Formula	Symmetry	Case	Theory	Remark	Result
bond-switching model of amorphous SiO2 at normal density	-	one He atom, bottleneck of one cell, ring = 11 Si + 11 O, d(bottleneck center–nearest atom) = 2.53 Å in the unperturbed host, guest–host d_min = 2.57 Å for He···O	r²SCAN+rVV10	the glass is a bond-switching model	hop length 2.4 Å; maximum displacement of any glass atom between the initial and final states of the hop 0.0 Å; activation energy for that single hop out of the shallower well (coarser computational settings) 0.02 eV; ETS − E(deeper site) for that single hop at coarser settings 0.05 eV
bare (0001) β-Si3N4	-	surface N atom (bonded to 2 Si, and to In of the adsorbate; 0.3 Å below the adsorbate-free surface's top heavy atom; one of 3 alike) beside reacted InMe3 (split into In (on N) and 3 × CH3 (on Si)), surface coverage 0.67 nm⁻²	PBEsol ΔSCF on r²SCAN+rVV10 geometries	its lab check passed, but had no case like this; the surface is metastable, as it has a lower form; other products may be lower	EB(N 1s) (adsorbate-free surface E_vac = 0, calibrated to one experimental line) 402.41 eV; N 1s chemical shift referenced to the substrate's own N 1s line -0.40 eV
cubic Y2O3	Ia-3	F on O's site, charge 0, spin 1/2, about C1 symmetry, nucleus: O with 4 Y at 2.21 to 2.29 Å, 4.32 Å from the atom with the most spin	PBEsol on HSE06 geometries	this charge is never the stable one	¹⁷O hyperfine coupling (Axx + Ayy + Azz)/3 -11.9 MHz; uniaxial hyperfine constant b of the oxygen-17 nucleus (A∥ = a + 2b) -2.93 MHz; ¹⁷O CQ -0.86 MHz; N↑ − N↓ in the atom's Voronoi cell 0.057 electrons
reduced-density amorphous InGaZnO4 (ρ = 5.53 g cm⁻³)	-	O atom (bonded to 1 In, 1 Ga and 2 Zn at 1.94 to 2.27 Å), defect-free quenched configuration #4	HSE06 on r²SCAN geometries	such values missed their lab check; a learned potential made the glass	¹⁷O quadrupolar coupling constant C_Q -4.18 MHz
gaseous LaCp2(iBu)	-	-	PBE0-D3(BJ)	-	shortest centre–ligand La–C bond length 2.485 Å; upper end of the range of central La to ligand C distances 2.826 Å; IAO charge on the central La 1.08 e; Bader charge of the central La atom 1.84 e
O on N's site in a stack of amorphous HfO2 and amorphous SiO2 between TiN(001) electrodes with 1.7 more O per nm²	-	4.2 Å inside the electrode from interface 1 (with the amorphous HfO2), at a site bonded to 6 Ti, 8.6×10¹³ per cm²	LAK	one site in one model; only its sign was checked against measurements	ΔΦe, positive for increasing effective work function 0.00 eV
gaseous MoOBr	-	name: bromooxomolybdenum	PBE0-D3(BJ)//ωB97X-D3(BJ)	not checked against measurements; a ground state's spin is unsure	EA (adiabatic) 1.33 eV; anion vertical detachment energy 1.36 eV
Si at the Σ7 (21-30)[0001] symmetric tilt grain boundary in hcp Ru	-	sitting substitutionally on Ru positions, solute excess counted as 3.28 solute atoms per nm²	r²SCAN + Landauer transport	this method missed its lab check on pure metals' clean boundaries; the solute changed the boundary's structure; may not be converged	solute contribution to the specific grain boundary resistance 0.222 fΩ m²; specific resistance 0.798 fΩ m²; mean electron reflection probability 53.9 %; Landauer conductance per unit area 0.6756 ×10¹⁵ S/m²
perovskite polymorph of LaScO3	-	pseudomorphic (001) layer, equibiaxial strain -1%, crystal symmetry P21/m, pseudocubic axis convention a ≤ b	r²SCAN+rVV10	not checked against measurements	cell length a 4.001 Å; lattice parameter b 4.001 Å; c 4.077 Å; formula-unit volume 65.25 Å³; average inter-octahedral bond angle at the shared anions 148.8 degrees; maximum deviation from 90° of the angles between lattice vectors 1.0 degrees
free pair of neutral krypton and thallium atoms	-	most stable electronic state found, plus sign indicates excess positive charge on the Tl side	scalar-relativistic r²SCAN	-	dipole moment at a separation of 2.4 Å -2.62 D; dipole moment at a separation of 2.6 Å -2.02 D; dipole moment at a separation of 2.8 Å -1.51 D; dipole moment at a separation of 3 Å -1.11 D; dipole moment at a separation of 3.25 Å -0.75 D; dipole moment at a separation of 3.5 Å -0.49 D
H_i near the SiO2/Si-strained Si0.75Ge0.25(110) interface	-	host a-SiO2, depth from interface 2: 5.2 Å, bonded neighbors: 1 O at q = +1, 1 Si at q = -1	TASK	one site in one model; the same calculation in HSE06 missed its lab check	defect effective U parameter centered on charge state 0 -0.81 eV
thermal ALD of molybdenum films on Mo(110) from MoBr4, with B2H6 as the second reactant	-	doses: 10 Pa for 2 s then 100 Pa for 10 s, with 5 s purges	a mean-field microkinetic model on RPBE//rev-vdW-DF2 (worse than guessing on published processes)	this model missed its lab check; etching, with solid B favoured; that may be false, as this functional puts deposition too far uphill; etching may be this functional's error	net Mo growth per cycle at 400 °C -0.48 atoms/nm²
Cl loss from SiClCH3* to give SiCH3* and Cl* on Si-terminated C49-TiSi2(021) (a axis shortest, b axis longest)	-	-	harmonic transition-state theory on rev-vdW-DF2	this method missed its lab check on barriers	log10 kf(200 °C) in s⁻¹ 9.9; log10 kf(300 °C) in s⁻¹ 10.3; log10 kf(400 °C) in s⁻¹ 10.7; base-10 logarithm of the per-site reverse rate constant in s⁻¹ at 300 °C and unit coverages 4.7
the gas-phase reaction Si(NMe2)3(OCH2CF3) → Si(NMe2)3 + OCH2CF3	-	-	a collision-limit estimate on PBE0-D3(BJ)	not checked against measurements	log10 k∞ (s⁻¹), upper bound, 200 °C -32.5; log10 k∞ (s⁻¹), upper bound, 300 °C -23.1; log10 k∞ (s⁻¹), upper bound, 400 °C -16.5
Si	Fd-3m	ordered alloy formed by replacing 1 out of every 16 Si atoms with Sb, charge-neutral Si15Sb cell with F-43m symmetry, sheared on the (111) plane in the [11-2] direction, remaining stresses relaxed to zero	r²SCAN	-	interatomic distance of the Si-Si neighbours stretched most by the load at 0% strain in shear 2.369 Å; interatomic distance of the Si-Si neighbours stretched most by the load at 1.4% strain in shear 2.370 Å; interatomic distance of the Si-Si neighbours stretched most by the load at 3.5% strain in shear 2.371 Å; interatomic distance of the Si-Si neighbours stretched most by the load at 7% strain in shear 2.376 Å; interatomic distance of the Si-Si neighbours stretched most by the load at 10.5% strain in shear 2.382 Å; interatomic distance of the Si-Si neighbours stretched most by the load at 14% strain in shear 2.389 Å
amorphous In-Ga-Zn oxide (In:Ga:Zn = 1:3:6)	-	Ga atom (bonded to 4 O at 1.80 to 1.87 Å) (the 2nd highest in coupling of 4 such), defect-free, quenched sample 3	HSE06 on r²SCAN geometries	such values missed their lab check; a learned potential made the glass	⁷¹Ga NMR quadrupolar coupling parameter C_Q 19.3 MHz
gaseous WS	-	name: tungsten monosulfide	PBE0-D3(BJ)//ωB97X-D3(BJ)	not checked against measurements; includes a large, rough spin-orbit shift; a ground state's spin is unsure	vertical ionisation energy (VIE) 7.30 eV; adiabatic ionization energy (AIE) 7.30 eV
gas-phase dissociative electron attachment e⁻ + TiCp2Me2 → TiCp2Me⁻ + CH3	-	-	ωB97M-V//ωB97X-D3(BJ)	not checked against measurements	thermodynamic threshold (T = 0 K) 1.27 eV
IrSi	Pnma	free-standing (100) slab, 0.55 nm thick,, atomic layers: 6, termination: Si on Ir (both surfaces), as-cut outer layer spacing: 1.00 Å	RPBE on rescaled r²SCAN geometries	-	DOS at EF 0.579 states/(eV atom)
bare W(110) slab	-	WCl5 adsorbed on a full inhibitor layer of aniline (bound by aniline → C6H6N* + ½ H2; 2.0 per nm²), surface cell area 1.48 nm²	transition-state theory on optB88-vdW//r²SCAN+rVV10	not checked against measurements; the inhibitors move aside, over an unknown barrier; with estimated vibrations	Arrhenius E_des for intact molecular desorption at 400 °C 3.84 eV; decadic logarithm of the molecular desorption rate constant in s⁻¹ at 250 °C -19.5; decadic logarithm of the molecular desorption rate constant in s⁻¹ at 400 °C -11.2; decadic logarithm of the molecular desorption rate constant in s⁻¹ at 550 °C -6.0
free pair of neutral iodine and tantalum atoms	-	lowest-energy electronic solution found, vs. two non-interacting atoms	scalar-relativistic ωB97M-V	not checked against measurements; lacks spin-orbit coupling, which matters here	E_int at R = 1.1 Å 199.6 eV; E_int at R = 1.2 Å 132.8 eV; E_int at R = 1.3 Å 89.93 eV; E_int at R = 1.4 Å 61.14 eV; E_int at R = 1.5 Å 40.55 eV; E_int at R = 1.6 Å 26.33 eV
reaction cyclo[CH2CH2CHCHCH]* → CpH* + H* on Sc/Si-terminated ScSi(010) (axes c < a < b)	-	-	r²SCAN+rVV10//rev-vdW-DF2	the same calculation in rev-vdW-DF2 missed its lab check; the barrier may be too low, as DFT didn't follow the whole path	energy barrier for the surface reaction from the adsorbed initial state 0.90 eV
hydroxylated α-Al2O3(0001) surface with 15.3 bridging OH groups per nm²	-	O atom (in C5HF6O2, which has no bond to the surface; bonded to C; accepting an H bond from O; one of 2 alike) of reacted hexafluoroacetylacetone (enol) (split into C5HF6O2 (with no bond to the surface) and H (on O)), surface coverage 0.73 nm⁻²	r²SCAN+rVV10	other products may be lower	O-C bond distance 1.24 Å; H···acceptor distance of the hydrogen bond accepted from O 1.85 Å; height along the surface normal, measured from the adsorbate-free slab's topmost heavy atom 2.4 Å
the transition state in the aqueous oxidation of the Ge-Sn bond of GeH2(OH)-SnH3 (a cluster model of GeSn) by peracetic acid	-	3 further explicit waters, etchant at 1 mol/L, one-step oxidation; at this point: Ge-O forms, Sn-O forms, Ge-Sn breaks and O-O breaks	ωB97M-V/SMD//B3LYP-D4	probably too high, as this functional overestimates saddles with a long O-O bond	Ge–Sn(leaving group) Wiberg bond index 0.69; IAO partial charge of the central Ge 0.69 e; partial charge on the leaving tin from intrinsic atomic orbital analysis 0.62 e; Wiberg bond order of the Ge–O bond being formed 0.23